DFT results

When C6 Pa2 Ta3 U1 (P6₃/mcm) is calculated with r²SCAN, the volume is 13.2 Å³/atom. When Hg1 N2 O6 (P4₂/nmc) is calculated with HSE06, the theoretical E_g is 3.96 eV.